First-principles data

Task: estimate the PBEsol result for hexagonal TaP (tantalum monophosphide) (P6̄m2) (P = 2.5 GPa).
Answer: cell length a 3.270 Å, lattice constant c 3.315 Å, mass density 11.46 g cm⁻³, average distance from each atom to its closest neighbor 2.513 Å and avg. NN distance at the Ta site (6 neighbors) 2.513 Å
Experimentally, TaP (NbAs type, I41md) at ambient pressure has a density of 10.9 g/cm³.